Compound; Symmetry; Case; Functional; Remark; Result
tetragonal SrPtSn2Si; I4mm; -; GGA-PBEsol; -; incompressibility 80 GPa
tetragonal BeGaAlSe4; I-4; (001) biaxial strain, ε = +0.8%; r²SCAN; without LO-TO splitting; highest optical phonon frequency at Γ 478 cm-1
tetragonal Mg3Cu2In; P4/mmm; (001) biaxial strain, ε = +0.75%; PET-MAD-S 1.6 (machine-learned potential); -; "strain energy E_s 0.362 meV per atom; avg. in-plane stress (+ = tension) 0.434 GPa"
monoclinic ScSbS2; C2/c; -; GGA-PBEsol; -; incompressibility 64 GPa
cubic TaIrTiAl; F-43m; -; OFR2; not the ground state; net spin moment 0.71 Bohr magnetons per atom
Ag4Au2TaNbS8; P-4m2; -3% biaxial strain in the (001) plane, other dimensions held; GGA-PBEsol; -; calculated smallest direct gap 1.639 eV
hexagonal Ag2CoSn; P63/mmc; -; HSE06; doubtful; V/N 18.5 Å^3/atom
tetragonal Fe4Co5; I4/mmm; -; GGA-PBEsol; -; incompressibility 208 GPa